Within r2SCAN meta-GGA, a neutral strontium vacancy (V_Sr) in tetragonal SrZn2GeSi in I4mm, no. 107 (25-atom supercell) is found to have an average outward displacement of the defect's nearest neighbors of -0.040 Å and a maximum atomic displacement in the host lattice of 0.082 Å.
Within r2SCAN meta-GGA, a neutral yttrium vacancy (V_Y) in tetragonal Y2Ni4CuP3 in P-4m2, no. 115 (40-atom supercell) is found to have an average outward displacement of the defect's nearest neighbors of -0.020 Å and a maximum atomic displacement in the host lattice of 0.102 Å.
Within r2SCAN meta-GGA, a neutral copper antisite on the zinc site (Cu_Zn) in cubic Cu7Zn in Fm-3m, no. 225 (32-atom supercell) is found to have an average outward displacement of the defect's nearest neighbors of -0.013 Å and a maximum atomic displacement in the host lattice of 0.013 Å.
A neutral palladium antisite on the aluminum site (Pd_Al) in tetragonal FePd6Al in P4/mmm, no. 123 (32-atom supercell) was studied in r2SCAN meta-GGA, where its average outward displacement of the defect's nearest neighbors equals 0.035 Å and its maximum atomic displacement in the host lattice equals 0.043 Å.
A neutral indium vacancy (V_In) (site 1 of 3) in orthorhombic In6AlPAs6 in Imm2, no. 44 (28-atom supercell) was studied in GGA-PBEsol, where its average outward displacement of the defect's nearest neighbors equals -0.412 Å and its maximum atomic displacement in the host lattice equals 0.830 Å.
Within r2SCAN meta-GGA, a neutral hafnium antisite on the antimony site (Hf_Sb) (next to 3 Hf and 3 Zr) in trigonal HfZr3Sb2As2 in P3m1, no. 156 (32-atom supercell) is found to have an average outward displacement of the defect's nearest neighbors of 0.049 Å and a maximum atomic displacement in the host lattice of 0.053 Å.
Within r2SCAN meta-GGA, a neutral nickel vacancy (V_Ni) (6-fold site) in cubic NbNi5 in F-43m, no. 216 (24-atom supercell) is found to have an average outward displacement of the defect's nearest neighbors of -0.105 Å and a maximum atomic displacement in the host lattice of 0.126 Å.
Within r2SCAN meta-GGA, a neutral potassium vacancy (V_K) (site 2 of 2) in rhombohedral K3InCl6 in R-3, no. 148 (30-atom supercell) is found to have an average outward displacement of the defect's nearest neighbors of 0.024 Å and a maximum atomic displacement in the host lattice of 0.160 Å.
Within r2SCAN meta-GGA, a neutral tantalum vacancy (V_Ta) in tetragonal Ta2Pt9Al in P4/mmm, no. 123 (24-atom supercell) is found to have an average outward displacement of the defect's nearest neighbors of -0.007 Å and a maximum atomic displacement in the host lattice of 0.224 Å.
A neutral selenium vacancy (V_Se) (site 2 of 6) in trigonal Hf4TiS4Se6 in P3m1, no. 156 (45-atom supercell) was studied in r²SCAN+D3(BJ), where its average outward displacement of the defect's nearest neighbors equals 0.276 Å and its maximum atomic displacement in the host lattice equals 0.301 Å.
A neutral tellurium antisite on the tungsten site (Te_W) (site 2 of 2) in trigonal W2CrSe4Te2 in P3m1, no. 156 (36-atom supercell) was studied in r²SCAN+rVV10 (remark: doubtful), where its average outward displacement of the defect's nearest neighbors equals 0.157 Å and its maximum atomic displacement in the host lattice equals 0.251 Å.
A neutral Pt vacancy in Y2PtSi in Amm2 (24-atom cell) was studied in r2SCAN meta-GGA, where its average outward displacement of the defect's nearest neighbors equals 0.048 Å and its maximum atomic displacement in the host lattice equals 0.130 Å.
A neutral Ga vacancy (2-fold site) in MnGa3 in P42/mnm (32-atom cell) was studied in GGA-PBEsol (remark: doubtful: the result may have an error that comes from the set-up or the analysis), where its average outward displacement of the defect's nearest neighbors equals 0.189 Å.
Within r2SCAN meta-GGA, a neutral oxygen vacancy (Vac_O) (next to 1 Nb) in tetragonal NbVO5 in P4/nmm, no. 129 (28-atom supercell) is found to have an average outward displacement of the defect's nearest neighbors of 0.397 Å and a maximum atomic displacement in the host lattice of 0.397 Å.
A neutral magnesium antisite on the sodium site (Mg_Na) in tetragonal NaMg2AlS4 in I-42m, no. 121 (64-atom supercell) was studied in r2SCAN meta-GGA, where its average outward displacement of the defect's nearest neighbors equals -0.191 Å and its maximum atomic displacement in the host lattice equals 0.191 Å.
A neutral silicon antisite on the germanium site (Si_Ge) (6-fold site) in monoclinic ZrNi3Ge2Si2 in Pm, no. 6 (32-atom supercell) was studied in r2SCAN meta-GGA, where its average outward displacement of the defect's nearest neighbors equals -0.061 Å and its maximum atomic displacement in the host lattice equals 0.937 Å.
A neutral titanium vacancy (V_Ti) in orthorhombic K2Ag2TiSe4 in C222, no. 21 (36-atom supercell) was studied in r2SCAN meta-GGA, where its average outward displacement of the defect's nearest neighbors equals 0.033 Å and its maximum atomic displacement in the host lattice equals 0.178 Å.
Within GGA-PBEsol, a neutral Zr vacancy in ZrPd2 in I4/mmm (27-atom cell) is found to have an average outward displacement of the defect's nearest neighbors of 0.016 Å and a maximum atomic displacement in the host lattice of 0.442 Å.
A neutral silver vacancy (V_Ag) (next to 10 Ag and 2 Pd) in tetragonal PdAg8 in I4/mmm, no. 139 (27-atom supercell) was studied in r2SCAN meta-GGA, where its average outward displacement of the defect's nearest neighbors equals -0.035 Å and its maximum atomic displacement in the host lattice equals 0.092 Å.
A neutral copper antisite on the palladium site (Cu_Pd) in tetragonal Pd4NiCu3 in P4/mmm, no. 123 (32-atom supercell) was studied in r2SCAN meta-GGA, where its average outward displacement of the defect's nearest neighbors equals -0.046 Å and its maximum atomic displacement in the host lattice equals 0.104 Å.
Within r2SCAN meta-GGA, a neutral oxygen vacancy (V_O) in trigonal ScPbIO6 in P312, no. 149 (27-atom supercell) is found to have an average outward displacement of the defect's nearest neighbors of 0.079 Å and a maximum atomic displacement in the host lattice of 0.298 Å.
Within r2SCAN meta-GGA, a neutral ruthenium antisite on the scandium site (Ru_Sc) (next to 4 Ir and 4 Ru) in tetragonal Sc3Ru2Ir in P4/mmm, no. 123 (24-atom supercell) is found to have an average outward displacement of the defect's nearest neighbors of -0.061 Å and a maximum atomic displacement in the host lattice of 0.074 Å.
Within r2SCAN meta-GGA, a neutral zinc vacancy (V_Zn) (site 2 of 3) in tetragonal Zr4NbZn5 in P4/mmm, no. 123 (40-atom supercell) is found to have an average outward displacement of the defect's nearest neighbors of -0.049 Å and a maximum atomic displacement in the host lattice of 0.159 Å.
Within r2SCAN meta-GGA, a neutral boron vacancy (V_B) in cubic Zr2Co6B in Fm-3m, no. 225 (36-atom supercell) is found to have an average outward displacement of the defect's nearest neighbors of -0.088 Å and a maximum atomic displacement in the host lattice of 0.088 Å.